We ran r2SCAN on osmium diffusing by the vacancy mechanism in hexagonal vanadium(III) nitride (space group P-6m2, #187) (replacing nitrogen, with a nitrogen-site vacancy as its partner) and found that its Bader charge of Os (in the lowest state) is -0.56 e, its magnetic moment of Os (in the lowest state) is 0 μB, its relaxation volume (in the lowest state) is 12.6 Å³, its shortest Os-V distance (in the lowest state) is 2.25 Å and its shortest Os-N distance (in the lowest state) is 2.27 Å. When an osmium atom occupying a niobium lattice site in tetragonal Nb4N3 (space group I4/mmm, #139) (most favorable crystallographically distinct site) is calculated with r2SCAN, the Bader charge of Os is 0.22 e, the magnetic moment of Os is 0 μB, the relaxation volume is -2.8 Å³ and the shortest Os-N distance is 2.11 Å.